First-principles data

crystal	theory	remark	result
gas-phase reaction SnMe(NMe2)3 + NH3 → SnMe(NH2)(NMe2)2 + HNMe2	r2SCAN-D4//PBE0-D3(BJ)	not checked against measurements	ΔH(298 K) of reaction 0.8 kJ/mol
gas-phase reaction AsH2(NHMe) → AsH + MeNH2	PBE0-D3(BJ)	not checked against measurements	ΔH(298 K) of reaction 125.7 kJ/mol; reaction entropy at 298 K and 1 bar 144 J/(mol K)